- alpha-GeSe in Pnma, I(Se) center: r2SCAN+rVV10 minimum I–Ge interatomic distance in charge state +1 2.81 Å, I off-site displacement, q = +1 0.07 Å